DFT results

DD-PBE0 on HSE06 geometries gives C on O's site in α-quartz SiO2 [P3221] (charge +1, spin 1/2, about C1 symmetry, nucleus: O with 1 C at 1.38 Å and 1 Si at 1.67 Å, 1.38 Å from the atom with the most spin) (remark: this charge is never the stable one) an isotropic ¹⁷O hyperfine coupling a of -22.4 MHz, an axial ¹⁷O hyperfine coupling b (A∥ = a + 2b) of -24.8 MHz, a quadrupole coupling eQVzz/h of ¹⁷O of -10.4 MHz and a net spin on the atom (in its Voronoi cell) of 0.130 electrons.

DD-PBE0 on HSE06 geometries gives the aluminum–fluorine complex (Al_Hf–F_O) in m-HfO2 (charge +1, spin 1/2, on the O site with 3 Hf at a mean 2.08 Å, about C1 symmetry, nucleus: O with 3 Hf at 2.12 to 2.21 Å and 1 O at 2.40 Å, with the most spin) (remark: a lower, rearranged state exists) an isotropic ¹⁷O hyperfine coupling a of -50.7 MHz, an axial ¹⁷O hyperfine coupling b (A∥ = a + 2b) of -109 MHz, a quadrupole coupling eQVzz/h of ¹⁷O of -11.5 MHz and a net spin on the atom (in its Voronoi cell) of 0.699 electrons.